Computed values

formula; symmetry; method; total magnetic moment per atom [Bohr magnetons per atom]
monoclinic CoMn2O6; C2/m; r2SCAN+U+rVV10; 0.78
tetragonal AmOAt; P4/nmm; r2SCAN+rVV10; 2.00
triclinic RbNaMnS3; P-1; r2SCAN+rVV10; 0.50
Tl3InCr2Se6; C2/m; r2SCAN+rVV10; 0.50
hexagonal HfV6Sn6; P6/mmm; DFT (r2SCAN); 0.06
AgCoF4; C2/m; r2SCAN+U; 0.00
orthorhombic LaYGe2; Pmc21; DFT (r2SCAN); 0.06
cubic U6Co12Ge4C; Im-3m; DFT (r2SCAN); 0.09